Crystal  Symmetry  Functional  Direct optical absorption onset E_onset at 1 μm⁻¹ [eV]  Computed absorption onset relative to the band gap [eV]  Direct optical absorption onset E_onset at 10 μm⁻¹ [eV]  Direct optical absorption coefficient α at λ = 589 nm [per μm]  Ideal solar cell efficiency for a 0.5 μm thick absorber with direct absorption only [%]
CuMg5Cl12  #12  r2SCAN+rVV10 shifted to the HSE06 gap  2.76  0.01  4.66  0.00  1.5
KPb2AcCl8  Pmmm  r2SCAN+rVV10 shifted to the HSE06 gap  4.94  0.58  5.55  0.00  0.0